Crystal & Space group & System & Method & Remark & Result \\
\hline
Cd3Hg3Se2Te4 & P1 & - & r2SCAN-L & - & calculated maximum gap around the Fermi energy 0.529 eV; calculated energy gap between occupied and unoccupied states 0.529 eV \\
monoclinic CaAg₃Ga₃(010) surface & #11 & 8.7 Å film & HSE12s & doubtful & electronic DOS in a window of about ±0.2 eV centered on the Fermi energy 0.358 states/eV per atom \\
LaNi2SnP & P4/nmm & (100) surface, 10.6 Å film & PBEsol & - & calculated band gap 0.0 eV \\
tetragonal Sc₄TiIn₅(110) surface & #123 & 6.6 Å film & PBEsol & - & E_vac − EF 3.9 eV \\
monoclinic ordered Cd₀.₂₅Zn₀.₇₅Te(010) surface & #8 & 10.9 Å film & HSE06 & - & specific surface energy 0.2 J/m^2 \\
hexagonal CaMn₆As₄ & #187 & neutral Ca_As defect (9-fold site), 33-atom cell, from the pure elements & MACE-MPA-0 (machine-learned potential) & not the ground state & ΔEf 4.6 eV \\
CeCoSi & P4/nmm & neutral Ce-on-Co antisite, 24-atom cell & PBEsol & - & mean outward relaxation of the nearest neighbours around the defect 0.379 angstrom; maximum atomic displacement in the host lattice 0.386 angstrom \\
monoclinic Cu₂ZnSiS₂Te₂ & #5 & Se_Te defect, 1 in 8 & SevenNet-l3i5 (machine-learned potential) & - & energy of substitution -0.5 eV \\
monoclinic Cd₃Zn₃S₄Se₂ & #8 & - & PET-OMat-S (machine-learned potential) & - & arithmetic mean of the Voigt and Reuss shear moduli 22.39 GPa; VRH-averaged elastic modulus E 59.17 GPa; ν (Hill average) 0.321; isotropic aggregate VP 4.254 km s⁻¹; transverse elastic wave velocity in the polycrystal 2.183 km s⁻¹; Debye temperature from elastic constants 251.9 K \\
orthorhombic Rb₄I₃BrF₄ & #38 & - & HSE06 & - & calculated band gap 2.8 eV \\
wolframite-type MgMoO₄(001) surface & - & 4.9 Å film & TM & doubtful: it includes the strain energy of another functional's geometry & specific surface energy 0.9 J/m^2 \\
hexagonal BaPdO₃(11-20) surface & #186 & 11.3 Å film & vdW-DF-cx & - & E_vac − E_CBM 3.2 eV \\
TaTi4WRu6 & Imm2 & - & r²SCAN & - & mean Ti–neighbor distance (8 nearest neighbors) 2.669 angstrom \\
rhombohedral Sc₈As₃Te₄S & #166 & neutral V_Sc defect (next to 3 As and 3 Te), 32-atom cell, from the pure elements & r2SCAN+SOC & doubtful: it includes the strain energy of another functional's geometry & ΔEf 2.1 eV \\
rhombohedral SrLa₂ZrO₆ & #146 & neutral Sr_La defect (site 1 of 2), 70-atom cell & RS-DDH & doubtful: the k-mesh, or the interpolation on it, may be too coarse & calculated maximum gap around the Fermi energy 5.465 eV; calculated energy gap between occupied and unoccupied states 0.795 eV \\
monoclinic EuCa₂SnPb₃ & #15 & - & HSE06 & - & net spin moment 1.0 μB/atom \\
orthorhombic TiRu₃Al₂(010) surface & #65 & 12.7 Å film & LDA & - & E_vac − EF 4.9 eV \\
Zr2VCN2 & P3m1 & neutral N vacancy (next to 6 Zr), 24-atom cell, from the pure elements & PBEsol & - & ΔEf 3.6 eV \\
tetragonal MnNiP & #129 & - & MS-B86bl & - & net spin moment 1.2 μB/atom \\
Mg2TiAu3 & P4/mmm & - & PBEsol & - & lowest optical-branch frequency at the BZ center (negative for an imaginary mode) 56.63 cm-1 \\
monoclinic Ca₆AuZn₅ & #12 & Mg_Zn defect (next to 8 Ca), 1 in 15 & vdW-DF-cx & doubtful: it includes the strain energy of another functional's geometry & energy of substitution 0.2 eV \\
hexagonal BaAgSi(11-20) surface & #194 & 4.4 Å film & MS0 & - & electronic DOS in a window of about ±0.2 eV centered on the Fermi energy 0.806 states/eV per atom \\
InAlSe2 & C2/c & (001) surface, 7.4 Å film & r²SCAN & - & specific surface energy 0.5 J/m^2 \\
triclinic In₂Al₄PSb₅ & #1 & neutral V_Sb defect (site 1 of 5), 24-atom cell & r²SCAN & - & mean outward relaxation of the nearest neighbours around the defect -0.117 angstrom; maximum atomic displacement in the host lattice 0.874 angstrom \\
monoclinic Sc₅CO₅(100) surface & #12 & 9.4 Å film & PBEsol & - & electronic DOS in a window of about ±0.2 eV centered on the Fermi energy 0.354 states/eV per atom \\
rhombohedral Ag₇Cu₂(0001) surface & #148 & 13.6 Å film & HSE06 & doubtful: it includes the strain energy of another functional's geometry & specific surface energy 0.7 J/m^2 \\
monoclinic ordered PbS₀.₅Se₀.₅ & #8 & neutral Hᵢ defect, 36-atom cell, from the pure elements & r²SCAN & - & ΔEf 1.3 eV \\
tetragonal YSc₂ZrSb₂ & #107 & - & LDA & doubtful: it includes the strain energy of another functional's geometry & ΔEf -0.8 eV per atom \\
Ti2In & Cmcm & - & PBEsol & - & electronic DOS in a window of about ±0.2 eV centered on the Fermi energy 1.040 states/eV per atom \\
Y2Ir3PtSi4 & C222 & As substituting for Si (site 3 of 3), 1 in 12 & r²SCAN & - & electronic DOS in a window of about ±0.4 eV centered on the Fermi energy 0.409 states/eV per atom \\
Sr2AgCuBi2 & Amm2 & - & r²SCAN & - & electronic DOS in a window of about ±0.4 eV centered on the Fermi energy 0.078 states/eV per atom \\
triclinic Au₅Al₂ & #2 & Sn_Al defect, 1 in 8 & r²SCAN & - & electronic DOS in a window of about ±0.4 eV centered on the Fermi energy 0.249 states/eV per atom \\